DFT results

V₂RhCo (#123)
functional: HISS
remark: without LO-TO splitting
highest optical phonon frequency at Γ: 320 cm^-1

Mg₄Pt₂PdAg (#166)
functional: PET-OMat-S (machine-learned potential)
remark: without LO-TO splitting
highest optical phonon frequency at Γ: 282 cm^-1

ScSeF (#12)
functional: rev-vdW-DF2
remark: without LO-TO splitting
highest optical phonon frequency at Γ: 379 cm^-1

NaIn₃As₂S₂ (#115)
functional: PET-MAD-S 1.6 (machine-learned potential)
remark: without LO-TO splitting
highest optical phonon frequency at Γ: 293 cm^-1

VMn₂Ge (#123)
functional: SevenNet-0 (machine-learned potential)
remark: doubtful: it relaxed to a cell whose proportions differ from the given one's by over 8%; without LO-TO splitting
highest optical phonon frequency at Γ: 213 cm^-1

Er₂CF₂ (#164)
functional: SevenNet-0 (machine-learned potential)
remark: doubtful: it relaxed to a cell whose proportions differ from the given one's by over 8%; without LO-TO splitting
highest optical phonon frequency at Γ: 448 cm^-1

BaCaSb (P4/nmm)
functional: HSE06
remark: without LO-TO splitting
highest optical phonon frequency at Γ: 207 cm^-1

XeF₂ (xenon(II) fluoride) (#139), at 2 GPa
functional: rVV10
remark: without LO-TO splitting
highest optical phonon frequency at Γ: 458 cm^-1

Ta₂CoAl₃ (#194)
functional: MACE-MPA-0 (machine-learned potential)
remark: without LO-TO splitting
highest optical phonon frequency at Γ: 466 cm^-1

Rb₄Mg₂SnSi (#38)
functional: PET-OMat-S (machine-learned potential)
remark: without LO-TO splitting
highest optical phonon frequency at Γ: 338 cm^-1

Hf₂TiV₂Se₁₀ (#164)
functional: LDA
remark: without LO-TO splitting
highest optical phonon frequency at Γ: 314 cm^-1

Si₂H₂Cl₄ (#14), at 4 GPa
functional: rVV10
remark: without LO-TO splitting
highest optical phonon frequency at Γ: 2285 cm^-1

Pb4CdSe3Te2 (R-3m)
functional: PET-OMat-S (machine-learned potential)
remark: without LO-TO splitting
highest optical phonon frequency at Γ: 151 cm^-1

Na₂Ba₂UO₂S₄ (#2)
functional: PBEsol
remark: without LO-TO splitting
highest optical phonon frequency at Γ: 673 cm^-1

WPd₇ (#225)
functional: PET-OMat-S (machine-learned potential)
remark: without LO-TO splitting
highest optical phonon frequency at Γ: 218 cm^-1

RhPd₈ (#139)
functional: PET-OMAD-S (machine-learned potential)
remark: without LO-TO splitting
highest optical phonon frequency at Γ: 203 cm^-1

CsInAs (C2/m)
functional: MACE-MPA-0 (machine-learned potential)
remark: without LO-TO splitting
highest optical phonon frequency at Γ: 158 cm^-1

EuMgAl₃ (#119)
functional: SevenNet-0 (machine-learned potential)
remark: without LO-TO splitting
highest optical phonon frequency at Γ: 336 cm^-1

Sn₅S₃SeTe (#160)
functional: SevenNet-l3i5 (machine-learned potential)
remark: without LO-TO splitting
highest optical phonon frequency at Γ: 224 cm^-1

LaRuC₂ (#63)
functional: MACE-MPA-0 (machine-learned potential)
remark: without LO-TO splitting
highest optical phonon frequency at Γ: 1177 cm^-1

Y₈Fe₂InGa₅ (#139)
functional: PBEsol
remark: without LO-TO splitting
highest optical phonon frequency at Γ: 210 cm^-1

AuCu₂Mg (#119)
functional: HSE06
remark: without LO-TO splitting
highest optical phonon frequency at Γ: 274 cm^-1

rocksalt lutetium monobismuthide (#225), -0.5% uniaxial strain along [001]
functional: rev-vdW-DF2
remark: doubtful: the pseudopotential, basis or grid may have caused an error; without LO-TO splitting
highest optical phonon frequency at Γ: 126 cm^-1

NbWCu2Rh2 (Imm2)
functional: PBEsol
remark: without LO-TO splitting
highest optical phonon frequency at Γ: 395 cm^-1